Computed values

Within SevenNet-l3i5 (machine-learned potential), SnSi3O8 (space group P3) is found to have a formation energy from the elements of -2.40 eV atom⁻¹.

Within PBEsol, Cd2Zn2S3Se (space group P3m1) is found to have a formation energy from the elements of -0.64 eV atom⁻¹.

Within MACE-MPA-0+D3(BJ) (machine-learned potential), rhombohedral magnesium zinc selenide (Mg5Zn3Se8) (space group R3m, #160) is found to have a formation energy from the elements of -1.00 eV atom⁻¹.

Within MACE-MPA-0 (machine-learned potential), Y2ScGaN4 (space group R3m) is found to have a formation energy from the elements of -1.29 eV atom⁻¹.